{"compound": "16-formula-unit rock-salt MgO cell with 2 B on the Mg sublattice and 1 empty Mg site", "system": "most favourable arrangement found, vanishing stress tensor, Fmm2", "method": "r2SCAN+rVV10", "remark": "not checked against measurements", "effective coordination number of B": 3, "maximum displacement of boron atoms from their ideal sites [Å]": 1.08, "maximum displacement of oxygen atoms from their ideal sites [Å]": 0.49}